compound  space group  case  method  remark  result
4H-carborundum  -  sulfur–magnesium defect pair (S_C–Mg_Si), 4H polytype, charge +1, spin 1/2, on the quasi-cubic site of C and the quasi-cubic site of Si, about C1 symmetry, nucleus: Mg with 4 C at 2.02 to 2.57 Å and 1 S at 2.36 Å, part of the defect, 2.1 Å from the atom with the most spin  HSE06 hybrid DFT  rough, as it's sensitive to the k-mesh; the isotropic part lacks core polarization  principal value of A(²⁵Mg) with the lowest magnitude -0.67 MHz; magnesium-25 hyperfine interaction along the principal axis of second-strongest coupling 10.9 MHz; ²⁵Mg HFC principal component Aii (largest in magnitude) 11.0 MHz
nitrogen substituting for oxygen in amorphous indium gallium zinc oxide (In:Ga:Zn = 1:1:4)  -  at an O site originally bonded to Ga at 1.83 Å, Zn at 1.98 Å, In at 2.05 Å  HSE06 hybrid DFT  a learned potential made the glass; not checked against measurements, and a related check on crystals missed; a single hole may be bound too weakly; one site in one model; includes a lasting rearrangement of the glass  U_eff -0.30 eV
divanadium nitride  P-31m  sodium impurity atoms dissolved, rich limits set by the pure elements or spontaneous vacancies, ignoring other compounds  PBEsol on r2SCAN geometries  the same calculation in r2SCAN missed its lab check  activation energy for V-vacancy-mediated diffusion at equilibrium under V-rich conditions, referenced to the most stable site 5.42 eV; equilibrium activation energy for diffusion by the V vacancy mechanism, relative to its most stable site (N-rich limit) 3.74 eV
interstitial Cu at the Σ5 (310)[001] symmetric tilt grain boundary in rock-salt TiN  -  one solute atom per 0.57 nm²  DFT (PBEsol)  not checked against measurements  most negative segregation energy from an interstitial site in bulk TiN (negative if segregation is favoured) -5.84 eV
adsorbate-free Cu(100)  -  C atom (bonded to 3 H and C; one of 2 alike) of intact adsorbed iPrOH, coverage 0.99 per nm²  r2SCAN ΔSCF on r2SCAN+rVV10 geometries  not checked against measurements; the hole is probably overscreened in this small cell  core-level C 1s binding-energy shift (relative to C bonded to 3 H and C in gaseous iPrOH, a mean over 2 such atoms, after adding the adsorbate-free surface's work function) -0.40 eV; final-state (screening) part of the C 1s shift (relative to C bonded to 3 H and C in gaseous iPrOH, a mean over 2 such atoms, after adding the adsorbate-free surface's work function) -1.74 eV
hydrogen-terminated silicon (110) with one Si-H bond per top-layer atom  -  etch step I2(g) → I (on the site's neighbour I) + I (on the site's neighbour Si), with the surface's Si-Si (the named bond) parted (the first reaction of I2 near the Si-Si chain bond of (*Si)(*SiH)SiI2; once the site has reacted with 1 HI), 1.25 nm² cell  HSE06-D3(BJ)//r2SCAN+rVV10  not checked against measurements  reactant adsorption energy (negative if bound) -0.72 eV; product energy relative to the separated reactants -0.13 eV
a-InGaZnO (In:Ga:Zn = 2:1:2)  -  O atom (bonded to 1 In and 3 Zn at 1.95 to 2.10 Å), defect-free, quenched sample 5  r2SCAN with semicore states  such values missed their lab check; a learned potential made the glass  C_Q (e²qQ/h) of ¹⁷O 2.03 MHz
bilayer of MoSiGeN4 (N-Ge-N-Mo-N-Si-N from the bottom) on WSi2N4 in AbBcBbA BcCaCcB stacking  -  sites lettered from the bottom, anions in capitals, strained to a common lattice  optB86b-vdW  not checked against measurements  interlayer spacing d (between the facing atomic planes) 2.915 Å; electrostatic potential offset between vacuum plateaus (top minus bottom) 692.6 mV; interlayer shear mode frequency in the rigid-layer approximation 16.6 cm-1; interlayer breathing mode frequency in the rigid-layer approximation 28.5 cm-1
Re on W's site in amorphous W36Si14N50  -  mean over sites  r2SCAN meta-GGA  not checked against measurements; a learned potential made the glass  E_sub with μ_Re and μ_W set to the bulk elements 0.25 eV
H2* → 2 H* on the Al-terminated (100) surface of NiAl  -  -  harmonic transition-state theory on optB88-vdW//rev-vdW-DF2  the same calculation in rev-vdW-DF2 missed its lab check on barriers  log10 of the forward rate constant in s⁻¹ at 200 °C 8.0; log10 of the forward rate constant in s⁻¹ at 300 °C 8.3; log10 of the forward rate constant in s⁻¹ at 400 °C 8.5; log10 of the reverse rate constant in s⁻¹ at 300 °C, per site at unit coverages 2.2; log10 of the fraction of gas-phase collisions with the surface that lead to reaction at 300 °C -2.8
Ge4SeS3  P-1  substitutional bismuth impurity at the sulfur site, an ordered alloy, on the 2i site with 3 Ge neighbours at a mean 2.43 Å, with the pure elements as reservoirs  rev-vdW-DF2 with HSE06 band edges  not checked against measurements  ΔHf (EF = E_VBM + Eg/2) 1.94 eV; most stable charge state with the Fermi level at midgap -1 e
SiMe3(NMe2) adsorbed on bare rutile GeO2(110)  -  coverage 0.93 per nm², reacted: split into SiC3H9 (on O) and C2H6N (on Ge), 1 Si-N bond opened  ωB97M-V//r2SCAN+rVV10  not checked against measurements; depends on the slab's thickness; other products may be lower  ΔE_ads, reactive, from the gas phase (exothermic < 0) -2.44 eV
clean In0.5Ga0.5As(110) surface  -  reaction AsH3(g) → AsH2* + H* (dissociative adsorption; AsH2 goes to the Ga atom and H to the As atom) at two bonded surface atoms (bare Ga and bare As), 1.46 nm² cell  r2SCAN+rVV10  not checked against measurements; one random arrangement of the alloy  adsorption energy before reaction (negative if bound) -0.61 eV; reaction energy from separated reactants to product -0.23 eV; ΔE_rxn from the separated reactants to the product, at the most favourable site found -0.71 eV
sixfold-coordinated site on ScF3(100)  -  top Sc atom (originally bonded to 6 F) carrying 2 py (py = pyridine), 1.62 nm² cell  r2SCAN+rVV10  a state may be metastable  Bader charge of the Sc atom 2.25 e; sum of the Bader charges of the ligands 0.23 e; outward displacement of the Sc atom -0.11 Å; minimum bond length of the Sc atom to the surface 1.97 Å; no. of Sc-surface bonds left 5
adsorbed SiH2OCH(CH3)2 on Si/Ti-terminated Ti5Si3(0001)  -  -  r2SCAN+rVV10//rev-vdW-DF2  the same calculation in rev-vdW-DF2 missed its lab check; run without spin, with rev-vdW-DF2's change with spin added; the program warned about an electronic state  E_f (vs. CH4(g), H2O(g), SiH4(g), H2(g)) -1.10 eV
first transition state in the aqueous cleavage of the Si-O bond of Si(OH)2-O in the ring Si(OH)2O(SiH2O)3 (a cluster model of SiO2) by HO2⁻ (keeping its O-O bond)  -  3 further explicit waters, etchant at 1 mol/L, associative path; at this point: Si-O forms  B3LYP-D4/C-PCM  -  Si(central)–O(leaving) bond length 1.682 Å; modulus of the imaginary frequency ωi 127 cm-1; length of the forming Si–O bond 2.328 Å; ∠(incoming group···central atom–leaving group) 177 degrees
pristine (-111) facet of m-ZrO2  -  C atom (in C3H7O; bonded to H, O and 2 C) of reacted Ti(OiPr)4 (split into C9H21O3Ti (on O and Zr) and C3H7O (on Zr)), coverage 0.56 per nm²  HSE06 ΔSCF on r2SCAN+rVV10 geometries  its lab check passed, but had no case like this; other products may be lower  binding energy Eb of the carbon 1s level with respect to the vacuum level of the surface without adsorbates (calibrated to one measured line) 291.10 eV
rutile (titanium(IV) oxide)  -  magnesium–fluorine defect pair (Mg_Ti–F_O), charge -1, atom: O with 2 Ti at 1.85 to 1.89 Å and 1 Mg at 2.04 Å, 2.0 Å from the defect  r2SCAN meta-GGA  -  O Bader charge q (ground state) -1.18 e; O Bader charge variation ΔQ with respect to the perfect lattice -0.01 e
bare Ta(110)  -  ordered monolayer of the phosphonic acid C11H25O4P (R-PO(OH)2 → RPO3H* + ½ H2, R = 11-hydroxyundecyl), 4.35 molecules per nm², 1 per cell  rev-vdW-DF2  this kind of calculation missed its lab check; such tilts were far too large  tail-group tilt (from surface normal) 38 degrees
cyclo[CCCH2CH2CCCH2CH2]* + O* → cyclo[CCCH2CH2CCCH2CH]* + OH* on Ir(100)  -  -  harmonic transition-state theory on rev-vdW-DF2  this method missed its lab check on barriers  log10 of the forward rate constant in s⁻¹ at 200 °C, per site at unit coverages 3.6; log10 of the forward rate constant in s⁻¹ at 300 °C, per site at unit coverages 5.3; log10 of the forward rate constant in s⁻¹ at 400 °C, per site at unit coverages 6.4; log10 of the reverse rate constant in s⁻¹ at 300 °C, per site at unit coverages 3.5
cubic diamond (carbon)  -  sulfur–oxygen defect pair (S_C–O_C), charge +1, spin 1/2, about Cs symmetry, nucleus: C with 4 C at 1.48 to 1.55 Å, 1.48 Å from the atom with the most spin, mean of 2 alike  PBEsol on HSE06 geometries  -  A_iso(¹³C) -20.4 MHz; ¹³C anisotropic hyperfine parameter b (A∥ = a + 2b) 1.43 MHz; Voronoi spin population of the atom 0.008 electrons
Zn2SnO4 (P4122) with Ga on 6.25% of the Zn sites (1.5×10²¹ cm⁻³)  -  periodic array of neutral dopants, site beside 6 O, at the undoped r2SCAN lattice, site symmetry 2, no spin-orbit coupling  LAK on r2SCAN geometries  not checked against measurements; another form is close in energy, and other methods may prefer it  EF − EC (undoped host with the same number of electrons in jellium) 1.366 eV
amorphous InGaZn4O7 with an amorphous HfO2 overlayer  -  O atom (bonded to 3 Hf at 2.03 to 2.19 Å; 3.1 Å from the defect's centre; 3.4 Å into the amorphous HfO2 from the interface) at an O vacancy with added H (charge +3; 5.1 Å into the amorphous HfO2 from the interface) in a stack  HSE06 ΔSCF  atoms' shifts narrowly missed their lab check; one small model of the interface; includes a wider rearrangement of the stack; atoms move off their sites; the passivant doesn't stay bonded at the defect; the defect has rebonded away from its first site  O 1s XPS peak shift toward higher binding energy from the average position inside the amorphous HfO2 before the defect is introduced 0.66 eV
monoclinic HfO2(001) film with Ti3AlC(001) top and bottom electrodes  -  Al on Ti's site (in the electrode's outer plane; nearest its centre are Al at 0.0 Å, O at 1.8 Å and C at 2.1 Å) in a stack  PBEsol on r2SCAN geometries  atoms' shifts narrowly missed their lab check; one small model of the interface; the stack's own moments are left out  defect-induced Ti 2p BE shift in the initial-state approximation (one atom, 3.9 Å from the defect center) -0.05 eV; defect-induced O 1s BE shift in the initial-state approximation (one atom, 4.1 Å from the defect center) -0.04 eV
otherwise adsorbate-free GaN(10-10) surface  -  reaction In(CH3)2* + H* → InCH3* + CH4(g) (elimination from an adsorbed fragment; the group's CH3 leaves with the other site's H) at two bonded surface atoms (Ga-H and N-In(CH3)2), 1.32 nm² cell  r2SCAN+rVV10  not checked against measurements; the surface rearranged as it relaxed  ΔE‡ 2.42 eV; activation energy of the reverse reaction starting from the adsorbed products 2.15 eV
reactant complex of the gas-phase protolysis ScCp2Cl + N2H4 → Sc(NH2NH)CpCl + CpH  -  singlet  ωB97M-V//ωB97X-D3(BJ)  not checked against measurements  H(298 K) − ΣH(free reactants, 298 K) -105.5 kJ mol⁻¹
the reaction Rh(chd)* → Rh(cyclo[CH2CHCHCHCHCH])* + H* on Rh(100)  -  chd: 1,3-cyclohexadiene  harmonic transition-state theory on rev-vdW-DF2  this method missed its lab check on barriers; a bond is so stretched that an adsorbate may be little more than its pieces  log10 of the reverse rate constant in s⁻¹ at 300 °C, per site at unit coverages 0.9
near-interface arsenic vacancy in the Al2O3/In-terminated InAs(001) stack  -  2.0 Å into the InAs from interface 1, the upper cation-terminated (001) face of InAs against Al2O3, at a site bonded to 4 In, Fermi level at the VBM of InAs, against grey As  r2SCAN meta-GGA  one site in one model; a nearby site is lower; a lower state of another sort isn't counted; includes a wider rearrangement of the stack; the defect moves or rebonds away from this site; not converged with the cell's size; not checked against measurements  formation energy of the +1 charge state 1.00 eV
β-gallium sesquioxide  C2/m  substitutional cadmium impurity at the gallium site, on the Ga site with 6 O neighbours at a mean 2.00 Å, net spin 1 μB at charge 0 and 0 μB at charge -1  DD-r2SCAN  such values missed their lab check  free-to-bound emission linewidth at 0 K (electron capture in charge state 0) 0.57 eV
amorphous In2O3  -  O atom (bonded to 4 In; 2.54 Å from the defect) at an O vacancy (charge +2; the missing O was bonded to 4 In; nearest metals In at 2.2 Å, In at 2.6 Å, In at 2.7 Å, In at 2.8 Å and In at 3.6 Å)  LAK on r2SCAN geometries  such values missed their lab check; a learned potential made the glass; includes a lasting rearrangement of the glass  C_Q (e²qQ/h) of ¹⁷O -1.62 MHz
ZrCl4 on the bare rhenium (0001) surface  -  coverage 0.95 per nm², intact  vdW-DF2  the same calculation in r2SCAN+rVV10 missed its lab check  adsorption energy E_ads (negative = exothermic) -1.12 eV
elemental ruthenium  P6_3/mmc  unsupported (10-10) film with a thickness of 1.17 nm, made, 10 atomic layers, both faces Ru-terminated and cut 0.78 Å above the next layer, with 8.7 F atoms/nm² adsorbed in an ordered layer on the top face, 300 K, current along [1-210]  RPBE on rescaled r2SCAN geometries  not checked against measurements; functionals differ widely on its moments  conductance per unit width in the ballistic limit 18.6 G₀/nm; conductance per unit cross-section in the ballistic limit 1.21 ×10¹⁵ S/m²; ratio of ballistic conductance per cross-sectional area to that of the bulk 0.847; σ/σ_bulk in the constant relaxation time approximation with τ = τ_bulk 0.574; percentage of ballistic conductance carried by majority-spin electrons 51 %; ballistic conductance relative to the clean film along the same crystal direction 0.908